{"formula": "Ti₃CoIr₂Rh₃Al₃", "sg": "#44", "xc": "optB88-vdW", "remark": "doubtful: it includes the strain energy of another functional's geometry", "energy of formation [eV/atom]": -0.94}
{"formula": "NaBiHf2O6", "sg": "R3", "case": "neutral H interstitial, 40-atom cell, from the pure elements", "xc": "HSE06", "defect formation energy [eV]": 1.62}
{"formula": "(100)-oriented Ti₃Ru₄Al surface", "sg": "#139", "case": "10.7 Å thick layer", "xc": "PBEsol", "density of states within about 0.2 eV of the Fermi level [states/eV per atom]": 0.608}
{"formula": "Sn₃S₂Se₄", "sg": "#12", "xc": "HSE06@PBE", "computed band gap [eV]": 1.42}
{"formula": "(100)-oriented Y₂PdGe₂ surface", "sg": "#127", "case": "13.5 Å thick layer", "xc": "optB88-vdW", "work function [eV]": 3.49}
{"formula": "HfZrS2Se2", "sg": "Cm", "case": "sheet, 2 layers", "xc": "vdW-DF3-opt2", "computed smallest direct gap [eV]": 0.714}
{"formula": "(100)-oriented NiCu surface", "sg": "#62", "case": "10.5 Å thick layer", "xc": "HSE06", "remark": "doubtful", "work function [eV]": 4.36}
{"formula": "Cu8Pt3", "sg": "C2/m", "xc": "r2SCAN", "mean distance from Pt to its 12 nearest neighbours [Å]": 2.619}
{"formula": "Na₃Ba₃AsSb₂", "sg": "#189", "xc": "PBEsol+D3(BJ)", "computed widest gap near the Fermi level [eV]": 0.680, "computed gap between filled and empty levels [eV]": 0.680}
{"formula": "(010)-oriented Nb₂WTiO₈ surface", "sg": "#65", "case": "3.4 Å thick layer", "xc": "r2SCAN", "density of states within about 0.2 eV of the Fermi level [states/eV per atom]": 0.736}
{"formula": "TiTa₂Fe₃", "sg": "#123", "case": "neutral vacant Fe site (14-fold site), periodic cell with 24 atoms", "xc": "AM05", "density of states within about 0.4 eV of the Fermi level [states/eV per atom]": 0.871, "spin polarisation near the Fermi level [%]": 39.27, "net spin moment of the cell [μB]": 5.265, "largest spin moment on one atom [μB]": 1.085}
{"formula": "(112̄0)-oriented BaHfP₂ surface", "sg": "#166", "case": "3.9 Å thick layer", "xc": "HSE06", "computed band gap [eV]": 1.76}
{"formula": "(100)-oriented Hf₆FeNi surface", "sg": "#139", "case": "4.5 Å thick layer", "xc": "PBEsol", "density of states within about 0.2 eV of the Fermi level [states/eV per atom]": 1.131}
{"formula": "(100)-oriented ordered Cd₀.₈Hg₀.₂Se surface", "sg": "#119", "case": "4.3 Å thick layer", "xc": "PBEsol", "computed band gap [eV]": 1.62}
{"formula": "Cr3Pt2Au3", "sg": "Cmmm", "xc": "PET-OMat-S (machine-learned potential)", "remark": "not the ground state", "shear modulus (Hill average) [GPa]": 47.23, "Young's modulus (Hill average) [GPa]": 127.7, "highest zone-centre vibration of the computed cell [cm⁻¹]": 234.2, "energy of mixing from Cr3Pt5 and Cr3Au5 in the Cmmm structure [meV/atom]": 42.04, "Poisson's ratio (Hill average)": 0.352, "longitudinal speed of sound in a polycrystal [km/s]": 3.763}
{"formula": "CdZn2STe2", "sg": "P3m1", "xc": "PBEsol", "elastic constant C13 [GPa]": 32.88, "elastic constant C33 [GPa]": 94.50, "elastic constant C44 [GPa]": 18.20, "Poisson's ratio (Hill average)": 0.320, "longitudinal speed of sound in a polycrystal [km/s]": 3.886, "transverse speed of sound in a polycrystal [km/s]": 2.000}
{"formula": "L12 PdCu3", "sg": "Pm-3m", "case": "Cr substituting for Cu, 1 in 24", "xc": "BEEF-vdW", "density of states within about 0.4 eV of the Fermi level [states/eV per atom]": 0.378, "spin polarisation near the Fermi level [%]": 17.23, "net spin moment of the cell [μB]": 3.604, "largest spin moment on one atom [μB]": 3.247}
{"formula": "(010)-oriented Sr₃Au₂Ga₄ surface", "sg": "#12", "case": "9.0 Å thick layer", "xc": "HSEsol", "work function [eV]": 3.32}
{"formula": "(100)-oriented ZrIrSi surface", "sg": "#62", "case": "13.0 Å thick layer", "xc": "r2SCAN", "density of states within about 0.2 eV of the Fermi level [states/eV per atom]": 0.607}
{"formula": "Sr5O4", "sg": "I4/m", "case": "Ca substituting for Sr (5-fold site), 1 in 20", "xc": "r2SCAN+D3(BJ)", "substitution energy [eV]": -0.21}
{"formula": "Ti₄CoAl₃", "sg": "#8", "xc": "PBEsol+DMFT", "largest lasting moment of a d shell in the paramagnet [μB]": 0.241, "largest instantaneous moment of a d shell [μB]": 1.674, "mass enhancement of the quasiparticles": 1.266}
{"formula": "Pd2NiTe2", "sg": "Ibam", "case": "(010) surface, 11.3 Å film", "xc": "PET-OMat-S (machine-learned potential)", "surface energy [J/m2]": 0.20}
{"formula": "(112̄0)-oriented IrRhNi₂Al₄ surface", "sg": "#166", "case": "4.2 Å thick layer", "xc": "r2SCAN", "mean distance to the nearest neighbour [Å]": 2.492, "distance between the film's outermost nuclei [Å]": 2.137, "shortest distance between two atoms [Å]": 2.483}
{"formula": "(100)-oriented GdCu₂Ge₂ surface", "sg": "#139", "case": "6.0 Å thick layer", "xc": "r2SCAN+SOC", "net moment [μB/atom]": 1.51}